First-principles data

the Pt3Cs2S2Se2(110) surface in Fmm2, no. 42 (5.6 Å film) was studied in DFT-PBEsol, where its mean nearest-neighbor separation equals 2.531 angstrom, its film thickness t from the outermost nuclear positions equals 5.655 angstrom and its closest atom–atom distance equals 2.194 angstrom.
Within DFT-PBEsol, the (10-10) surface of NbCrGe in P-62m (17.4 Å film) (remark: doubtful) is found to have a mean nearest-neighbor separation of 2.494 angstrom, a film thickness t from the outermost nuclear positions of 15.84 angstrom and a closest atom–atom distance of 2.359 angstrom.
Within DFT-PBE, the LuYLa2O6(010) surface in Cm, no. 8 (5.7 Å film) is found to have a mean nearest-neighbor separation of 2.189 angstrom, a film thickness t from the outermost nuclear positions of 4.557 angstrom and a closest atom–atom distance of 2.001 angstrom.
the CoMoSi(001) surface in Pnma, no. 62 (10.4 Å film) was studied in DFT-PBE, where its mean nearest-neighbor separation equals 2.355 angstrom, its film thickness t from the outermost nuclear positions equals 9.030 angstrom and its closest atom–atom distance equals 2.247 angstrom.
Within DFT-PBEsol, the Pt2GeSi(010) surface in Pmc21, no. 26 (18.0 Å film) is found to have a mean nearest-neighbor separation of 2.416 angstrom, a film thickness t from the outermost nuclear positions of 16.56 angstrom and a closest atom–atom distance of 2.332 angstrom.
the silver gallate(11-20) surface in P3m1, no. 156 (6.4 Å film) was studied in DFT-PBE (remark: doubtful: the cells may differ in a second way, such as a distortion that only some of them made, so their differences needn't come from the stated change), where its mean nearest-neighbor separation equals 1.956 angstrom, its film thickness t from the outermost nuclear positions equals 5.425 angstrom and its closest atom–atom distance equals 1.791 angstrom.
Within DFT-r2SCAN, the (010) surface of ThReB4 in Cmmm (14.3 Å film) is found to have a mean nearest-neighbor separation of 2.027 angstrom, a film thickness t from the outermost nuclear positions of 13.35 angstrom and a closest atom–atom distance of 1.698 angstrom.
Within PBE+D3(BJ), a two-dimensional crystal of MoTaS4 in Cm, no. 8 (2 layers) is found to have a mean nearest-neighbor separation of 2.424 angstrom, a z_max − z_min of the atomic positions of 9.056 angstrom and a mean interlayer distance of 5.910 angstrom.
A two-dimensional crystal of GeSSe in P2/m, no. 10 (1 layer) was studied in PBE+D3(BJ), where its mean nearest-neighbor separation equals 2.472 angstrom, its z_max − z_min of the atomic positions equals 3.096 angstrom, its a equals 3.498 angstrom and its b equals 6.067 angstrom.
the δ-SnAu(10-10) surface in P63/mmc, no. 194 (11.5 Å film) was studied in DFT-PBE, where its mean nearest-neighbor separation equals 2.840 angstrom, its film thickness t from the outermost nuclear positions equals 9.718 angstrom and its closest atom–atom distance equals 2.816 angstrom.
Within DFT-PBEsol, a sheet of Bi4Sb2TeS8 is found to have a mean nearest-neighbor separation of 2.717 angstrom, a z_max − z_min of the atomic positions of 6.846 angstrom, an a of 3.989 angstrom, a b of 20.69 angstrom, a Te–neighbour distance averaged over the 3 closest atoms of 3.083 angstrom and a S–neighbour distance averaged over the 3 closest atoms of 2.758 angstrom.
Within DFT-PBE, the cubic GaMo4S8(001) surface (14.7 Å film) is found to have a mean nearest-neighbor separation of 2.329 angstrom, a film thickness t from the outermost nuclear positions of 12.51 angstrom and a closest atom–atom distance of 2.280 angstrom.
the L21 GaMnCo2(110) surface (4.0 Å film) was studied in DFT-PBE, where its mean nearest-neighbor separation equals 2.470 angstrom, its film thickness t from the outermost nuclear positions equals 2.664 angstrom and its closest atom–atom distance equals 2.464 angstrom.
A two-dimensional crystal of Mo2Te3S in Cm, no. 8 (2 layers) was studied in rev-vdW-DF2, where its mean nearest-neighbor separation equals 2.570 angstrom, its z_max − z_min of the atomic positions equals 10.71 angstrom and its mean interlayer distance equals 6.949 angstrom.
the MoTi(100) surface in Cmmm, no. 65 (9.5 Å film) was studied in DFT-PBE, where its mean nearest-neighbor separation equals 2.622 angstrom, its film thickness t from the outermost nuclear positions equals 7.825 angstrom and its closest atom–atom distance equals 2.573 angstrom.
the monoclinic tungsten diphosphide(100) surface (11.1 Å film) was studied in DFT-PBEsol, where its mean nearest-neighbor separation equals 2.401 angstrom, its film thickness t from the outermost nuclear positions equals 9.402 angstrom and its closest atom–atom distance equals 2.232 angstrom.
Within DFT-PBE, the scandium orthoaluminate(11-20) surface in R3c, no. 161 (7.7 Å film) is found to have a mean nearest-neighbor separation of 1.886 angstrom, a film thickness t from the outermost nuclear positions of 6.717 angstrom and a closest atom–atom distance of 1.810 angstrom.
Within DFT-PBEsol, the ditantalum pentoxide(010) surface in Cmmm, no. 65 (13.0 Å film) is found to have a mean nearest-neighbor separation of 1.931 angstrom, a film thickness t from the outermost nuclear positions of 11.01 angstrom and a closest atom–atom distance of 1.880 angstrom.
Within DFT-PBEsol, the AgW3Ta(010) surface in Cm, no. 8 (4.6 Å film) is found to have a mean nearest-neighbor separation of 2.630 angstrom, a film thickness t from the outermost nuclear positions of 3.145 angstrom and a closest atom–atom distance of 2.586 angstrom.
the beta-copper tetraiodomercurate(101) surface (5.4 Å film) was studied in DFT-r2SCAN, where its mean nearest-neighbor separation equals 2.553 angstrom, its film thickness t from the outermost nuclear positions equals 4.478 angstrom and its closest atom–atom distance equals 2.509 angstrom.
the ZrCo2Si2(100) surface in I4/mmm, no. 139 (5.6 Å film) was studied in DFT-PBEsol, where its mean nearest-neighbor separation equals 2.322 angstrom, its film thickness t from the outermost nuclear positions equals 3.982 angstrom and its closest atom–atom distance equals 2.171 angstrom.
A two-dimensional crystal of paraguanajuatite (dibismuth triselenide) (2 layers) was studied in PBE+D3(BJ), where its mean nearest-neighbor separation equals 2.902 angstrom, its z_max − z_min of the atomic positions equals 16.56 angstrom and its mean interlayer distance equals 9.530 angstrom.
Within DFT-PBEsol, the (010) surface of TiPdSi2 in Pmn21 (17.2 Å film) is found to have a mean nearest-neighbor separation of 2.503 angstrom, a film thickness t from the outermost nuclear positions of 15.60 angstrom and a closest atom–atom distance of 2.404 angstrom.
Within DFT-PBE, the platinum diarsenide(11-20) surface in P-3m1, no. 164 (3.6 Å film) is found to have a mean nearest-neighbor separation of 2.467 angstrom, a film thickness t from the outermost nuclear positions of 1.865 angstrom and a closest atom–atom distance of 2.467 angstrom.